Calculated properties

Calculations on α-BBO (barium borate) (temperature: 300) with Boltzmann equation in r²SCAN yield a mean width of the phonons, as a share of their frequency, at 300 K by the Boltzmann equation in r2SCAN of 8.8 %.

Calculations on NaBF$_{4}$ (sodium fluoborate) (I4$_{1}$/a) (temperature: 300) with Boltzmann equation in r²SCAN yield a mean width of the phonons, as a share of their frequency, at 300 K by the Boltzmann equation in r2SCAN of 9.1 %.